First-principles data

compound; system; theory; remark; C_Q(⁶⁷Zn) [MHz]
a-InGaZnO4 model prepared by cooling at 3 K/ps; Zn atom (bonded to 5 O at 1.97 to 2.34 Å), defect-free, melt-quenched sample 7; LAK on r2SCAN geometries; "such values missed their lab check; a learned potential made the glass"; 8.5